Calculated properties

Crystal, Symmetry, System, Theory, Remark, Result
"O vacancy with extra NH, near the a-Al2O3/a-InGaZnO4 interface", -, at a depth of 0.2 Å in amorphous InGaZnO4 from interface 1, HSE, one site in one model; the glass itself may hold the carrier; the passivant doesn't stay bonded at the defect; includes a wider rearrangement of the stack; an unsure charge correction; this method missed its lab check, transition level above valence band of amorphous InGaZnO4 (+3/0) 1.79 eV
gas-phase reaction HCl + Si(NH2)3 → H + SiCl(NH2)3, -, "second reactant: a molecular model of a K centre, which is a threefold Si with an unpaired electron; surface modeled: silicon nitride", PW6B95-D3(BJ)//ωB97X-D3(BJ), not checked against measurements, "activation enthalpy at 298 K (from separated reactants, doublet path) 24.8 kJ/mol"
MoSi2 (molybdenum silicide), "I4/mmm, no. 139", "free-standing 0.45 nm thick (110) film, 2-monolayer film, J ∥ [1-10], 300 K", PBEsol + non-self-consistent spin-orbit coupling on rescaled r2SCAN geometries, not checked against measurements, ballistic conductance per width 3.93 G₀/nm; ballistic conductance per cross-sectional area 0.674 ×10¹⁵ S/m²; ratio to the bulk's ballistic conductance per area 5.57; ratio to the bulk's conductivity (at the same constant relaxation time) 4.10
gaseous InMe(SiCl3), -, name: methyl(trichlorosilyl)indium, ωB97M-V//ωB97X-D3(BJ), not checked against measurements, adiabatic electron affinity 2.48 eV
polar orthorhombic (Pca21) HfO2 with B on 12.5% of the cation sites and compensating vacancies on 3.12% of the O sites, -, "stress-free, one quasi-random Hf28B4O62 cell, single domain, axis 1 the long one and 3 along the polarization as counted from fluorite", r2SCAN+rVV10, -, clamped-ion piezoelectric constant e33 0.44 C/m²; internal-strain part of the piezoelectric constant e33 -1.32 C/m²; clamped-ion elastic constant C33 471 GPa
isolated slab with 7 metal-atom layers built from bulk non-polar Pbcn HfO2 in the (101) orientation, -, "Miller indices referred to a 4.9 × 5.7 × 5.2 Å cell, clean surface", one-shot HSE06 on r2SCAN+rVV10 orbitals and geometries, not checked against measurements, surface energy (mean of both faces) 1.65 J/m2; energy relative to the bulk monoclinic (P21/c) phase 665.9 meV per cation; energy of the crystal that it was cut from relative to the bulk monoclinic (P21/c) phase 65.4 meV per cation
amorphous oxide of Ga and Zn in the atomic ratio 1:1, -, "14 O atoms (those within 4 Å of the defect) at interstitial H (charge -1; as H on metal; nearest metals Ga at 1.6 Å, Ga at 2.2 Å, Ga at 3.0 Å, Zn at 3.1 Å and Zn at 3.3 Å)", r²SCAN, "not checked against measurements; a learned potential made the glass; usually not the lowest form at this charge; without the cell's charged background, about 0.2 eV higher per unit of positive charge", mean initial-state O 1s binding-energy shift (relative to the same atoms without the defect) -0.16 eV
amorphous oxide of In and Zn in the atomic ratio 1:3, -, O atom (of those within 4 Å) whose 1s level changes most at an O vacancy (charge +2), r2SCAN ΔSCF, not checked against measurements; a learned potential made the glass; some sites include a lasting rearrangement of the glass, scatter (1σ) of the core-level O 1s binding-energy shift (over 16 sites) 0.38 eV
gaseous Zn(nPr)Cl, -, -, PBE0-D3(BJ), -, dipole moment 2.92 D; HOMO energy -7.96 eV; calculated HOMO-LUMO gap 7.33 eV; zero-point energy 248.1 kJ/mol; standard entropy at 298 K 364 J/(mol K); harmonic wavenumber of the strongest infrared band 3098 cm-1
the gas-phase ion-pair formation e⁻ + PCl2(NEt2) → PCl(NEt2)⁺ + Cl⁻ + e⁻, -, -, ωB97M-V//ωB97X-D3(BJ), not checked against measurements, thermochemical threshold energy at 0 K 6.35 eV
amorphous phase of In-Ga-Zn-O with 1:4:1 cation stoichiometry, -, "O atom (bonded to 2 Ga and 1 Zn; 3.22 Å from the defect) at interstitial H (charge +1; as a hydroxyl; nearest metals In at 2.4 Å, Ga at 2.5 Å, Ga at 2.6 Å, Ga at 2.8 Å and Ga at 3.0 Å)", r²SCAN, "not checked against measurements; a learned potential made the glass; without the cell's charged background, about 0.2 eV higher per unit of positive charge; with the core hole its sign may differ", initial-state O 1s binding-energy shift (relative to its element's mean in the defect-free film) 0.23 eV; initial-state O 1s binding-energy shift (relative to the same atom without the defect) 0.18 eV
rutile TiO2, -, Au_i center, DD-RSH-CAM, a lower state may be missing; a charge may not be stable; this method missed its lab check on levels, zero phonon line (hole capture at charge +2) 2.21 eV; relaxation energy (hole capture at charge +2) 1.40 eV; mean phonon energy (hole capture at charge +2) 54 meV; classical barrier to nonradiative capture (hole capture at charge +2) 0.12 eV; emission peak if radiative (hole capture at charge +2) 0.81 eV; emission width at 300 K (hole capture at charge +2) 0.73 eV
free pair of neutral aluminum and iodine atoms, -, lowest of the calculated electronic states, scalar-relativistic r2SCAN, -, highest occupied orbital energy (0.6 Å apart) -3.64 eV; highest occupied orbital energy (0.7 Å apart) -3.12 eV; highest occupied orbital energy (0.8 Å apart) -3.00 eV; highest occupied orbital energy (0.9 Å apart) -3.02 eV; highest occupied orbital energy (1 Å apart) -3.09 eV; highest occupied orbital energy (1.1 Å apart) -3.22 eV
the gas-phase reaction MoH2Cp2 + Si(OH)(OSiH3)3 → MoH(OSi(OSiH3)3)Cp2 + H2, -, second reactant: a molecular model of a lone silanol; surface modeled: silica, PBE0-D3(BJ)//ωB97X-D3(BJ), not checked against measurements, "activation enthalpy at 298 K (from separated reactants, singlet path) 149.4 kJ/mol"
monoclinic (P21/c) ZrO2 with uncompensated vacancies on 1.56% of the O sites, -, "stress-free, Zr32O63 cell", DFT-LDA, not checked against measurements, energy relative to the polar Pca21 phase -33.3 meV per formula unit
β-Ga2O3 (C2/m) with 8.33% Sc occupancy of the Ga sublattice (N_Sc = 3.2×10²¹ cm⁻³), -, "periodically repeated neutral dopants, site with 6 O neighbors, r2SCAN lattice constants of the pristine host, no SOC", HSE06 on r2SCAN geometries, not checked against measurements, "band velocity relative to the undoped band's (corrected for the array's band folding, conduction band, at the level that one electron per dopant would reach) 0.96; spectral weight kept by the unfolded band (conduction band, at the level that one electron per dopant would reach) 92 %; share of the band on Sc (conduction band, at the level that one electron per dopant would reach) 3.1 %; share of the band on the replaced atom before doping (conduction band, at the level that one electron per dopant would reach) 4.1 %"